ScZr2Rh4Zn in R-3m, (11-20) surface, 11.2 Å film by hybrid DFT (HSE06) (remark: doubtful: it includes the strain energy of another functional's geometry) -> surface energy 1.76 J/m²
CdMnBr4 in R-3m, neutral H interstitial, 24-atom cell by DFT (LDA) -> calculated widest gap near the Fermi level 1.340 eV, calculated gap between filled and empty levels 1.340 eV
Sc2TiAs3 in I4/mmm by WC (remark: doubtful: it includes the strain energy of another functional's geometry) -> formation energy -1.26 eV per atom
MgZn2P2 in P-3m1, (11-20) surface plane, 5.9 Å thick layer by WC -> ionization energy 4.97 eV
ilmenite-type NiTiO3, nitrogen incorporated on the oxygen sublattice (N_{O}), 1 in every 24 substituted by DFT (r2SCAN) (remark: not the ground state) -> lattice constant a 5.023 Å, lattice constant c 13.70 Å, mean distance from the doped site to its 4 nearest neighbours 1.975 Å, change in volume per atom -0.328 %
AuAg2S2 in I4/mmm, (101) surface plane, 10.8 Å thick layer by DFT-PBEsol -> surface energy 0.34 J/m²
Ba2MgO3 in C2/c by DFT (r2SCAN) -> calculated smallest direct gap 4.119 eV
MgMn2F6 in R-3 by DFT-PBEsol -> largest spin moment on one atom 4.279 μB
Ba2Sr6Au in Fm-3m, (111) surface plane, 14.1 Å thick layer by r2SCAN+SOC -> surface energy 0.33 J/m²
Cr2CoC in Pnma, (010) surface, 9.7 Å film by MACE-MPA-0 (machine-learned potential) -> surface energy 3.07 J/m²
Y2LuScO6 in P2_1/c, (010) surface plane, 10.9 Å thick layer by HSE03 (remark: doubtful: it includes the strain energy of another functional's geometry) -> surface energy 1.39 J/m²
La5Co2Sn in Fmmm, ruthenium incorporated on the cobalt sublattice (Ru_{Co}), 1 in every 8 substituted by PET-OMat-S (machine-learned potential) -> substitution energy -0.51 eV
CaWO4 in P2/c, (010) surface plane, 17.3 Å thick layer by revTPSS -> ionization energy 6.87 eV
NaGaCl4 in P2_12_12_1 by hybrid DFT (HSE06) -> calculated widest gap near the Fermi level 5.929 eV, calculated gap between filled and empty levels 5.929 eV
RbCdBiBrCl5 in P1 by DFT-PBEsol -> electron effective mass 1.01 electron masses
RbCrSe2 in R3m by SCAN+rVV10 -> magnetic moment 0.75 μB per atom
Cs2TeI4 in I4/mmm by SevenNet-l3i5 (machine-learned potential) -> bulk modulus 7 GPa
Pd2Zn3Al2 in C2/m, (100) surface, 8.7 Å film by hybrid DFT (HSE06) -> density of states within about 0.2 eV of the Fermi level 0.275 states/eV per atom
RhNiCuZn in F-43m, (110) surface plane, 4.1 Å thick layer by hybrid DFT (HSE06) -> magnetic moment 0.27 μB per atom
φ-Mn3Al10, iron incorporated on the manganese sublattice (Fe_{Mn}), 1 in every 6 substituted by PBEsol+DMFT -> largest lasting moment of a d shell in the paramagnet 1.080 μB, largest instantaneous moment of a d shell 2.166 μB
CsCl-type CoGa, tin incorporated on the gallium sublattice (Sn_{Ga}), 1 in every 16 substituted by DFT-PBEsol (remark: doubtful) -> substitution energy 1.28 eV
Sr2Cu4GeP3 in P-4m2, antimony incorporated on the phosphorus sublattice (Sb_{P}) (4-fold site), 1 in every 12 substituted by MS-B86bl -> density of states within about 0.4 eV of the Fermi level 0.293 states/eV per atom
Mg2AgInSe4 in Cm, copper incorporated on the silver sublattice (Cu_{Ag}), 1 in every 4 substituted by hybrid DFT (HSE06) -> calculated widest gap near the Fermi level 1.061 eV, calculated gap between filled and empty levels 1.061 eV
MgZr3 in Pmmn by EAM (force field) -> lowest optical phonon at the zone centre (negative if imaginary) 85.13 cm⁻¹